Calculated properties

With LDA, we obtain for HfFeIrZn (F$\bar{4}$3m, #216) (in the TiFeIrZn lattice) a density of states within about 0.2 eV of the Fermi energy of 1.032 states/eV per atom, an average band velocity magnitude at E$_{F}$ of 2.566 10⁵ m/s, a DOS spin polarization near E$_{F}$ of -37.39 % and a largest local magnetic moment (spin contribution) of 0.387 Bohr magnetons.
Calculations on Sc4CSe3 (Cmmm) with r2SCAN yield a density of states within about 0.2 eV of the Fermi energy of 0.352 states/eV per atom.
Calculations on TaMo$_{5}$ (P2/m, #10) (uniaxial strain ∥ [100]: +1%) with PBEsol (remark: doubtful: it relaxed to a cell whose proportions differ from the given one's by over 8%) yield a minimum optical phonon frequency ω$_{min}$ at the Γ point (imaginary modes negative) of 162.5 cm^-1.
Calculations on θ-MnN (I4/mmm) (+1.5% uniaxial strain along [110]) with HSE06 yield a theoretical band gap of 0.00 eV.
Calculations on SrCaAu2P2 (P-3m1) with PBEsol yield a minimum optical phonon frequency ω$_{min}$ at the Γ point (imaginary modes negative) of 59.98 cm^-1.
With r2SCAN, we obtain for CdZn$_{2}$Te$_{3}$ (C222$_{1}$, #20) an electron effective mass m* of 0.10 mₑ.
With PBEsol, we obtain for fluorite-type PtAl$_{2}$ (uniaxial strain ∥ [111]: -1.2%) (remark: without LO-TO splitting) a highest Γ-point phonon frequency of 301 cm^-1.
Calculations on ScInPbCl$_{6}$ (P312, #149) with HSE06 yield a theoretical direct band gap of 4.429 eV.
Calculations on KMg4As3 (R-3m) (on the lattice of KMg4Sb3) with PBEsol (remark: without LO-TO splitting) yield a highest Γ-point phonon frequency of 318 cm^-1.
Calculations on HfSn$_{2}$ (Cmcm, #63) (ε$_{biax}$ = -2.25% in the (001) plane, all other strains zero) with HSE06 (remark: without LO-TO splitting) yield a highest Γ-point phonon frequency of 196 cm^-1.
With r2SCAN, we obtain for Zr$_{3}$AgZn$_{2}$ (P4/mmm, #123) (-1.6% biaxial strain parallel to (001)) a minimum optical phonon frequency ω$_{min}$ at the Γ point (imaginary modes negative) of 76.34 cm^-1.
Calculations on SrAuZn$_{2}$Ga (I4mm, #107) with r2SCAN+rVV10+SOC yield a theoretical band gap of 0.00 eV.
With PET-OMAD-S (machine-learned potential), we obtain for WVPd$_{4}$ (P4/mmm, #123) (remark: without LO-TO splitting) a highest Γ-point phonon frequency of 277 cm^-1.
Calculations on CuAl5 (I4/mcm) with r2SCAN+SOC yield an average volume per atom of 16.1 Å³ per atom.
With MACE-MPA-0 (machine-learned potential), we obtain for La$_{2}$Mn$_{2}$O$_{3}$Te$_{2}$ (I4/mmm, #139) (-1.6% biaxial strain parallel to (100)) (remark: without LO-TO splitting) a highest Γ-point phonon frequency of 491 cm^-1.
Calculations on ordered AlSBr$_{0.25}$Cl$_{0.25}$I$_{0.5}$ (P1, #1) with r2SCAN+D3(BJ) (remark: without LO-TO splitting) yield a highest Γ-point phonon frequency of 551 cm^-1.
With PBEsol, we obtain for NaLi$_{2}$Zr$_{3}$Rh$_{3}$Sn$_{3}$ (Imm2, #44) (remark: doubtful) a harmonic mean of the directional hole effective masses of 0.969 mₑ.
Calculations on GaMoO$_{4}$F (P4/nmm, #129) (pressure: 12 GPa) with PBEsol (remark: without LO-TO splitting) yield a highest Γ-point phonon frequency of 1034 cm^-1.
With PET-OMat-S (machine-learned potential), we obtain for ordered Ba$_{0.5}$Sr$_{0.5}$RhCoAs$_{2}$ (C222, #21) a bulk elastic modulus of 69 GPa.
With HSE12s, we obtain for MgSc$_{2}$N (R$\bar{3}$m, #166) a minimum optical phonon frequency ω$_{min}$ at the Γ point (imaginary modes negative) of 121.6 cm^-1.
With optB88-vdW, we obtain for Ti3Zn2Ga (P4/mmm) an average volume per atom of 15.4 Å³ per atom.
Calculations on ordered Si$_{0.5}$Sn$_{0.5}$ (R$\bar{3}$m, #166) (+1% axial strain along [0001] at fixed cross-section) with HSE06 yield a density of states within about 0.2 eV of the Fermi energy of 0.117 states/eV per atom.
Calculations on Mg$_{5}$Ti$_{3}$ (I4/mmm, #139) with PBEsol yield an average volume per atom of 19.3 Å³ per atom.
Calculations on ordered Cd$_{0.25}$Zn$_{0.75}$S (Amm2, #38) with r2SCAN+D3(BJ) yield a low-frequency dielectric constant of 8.6.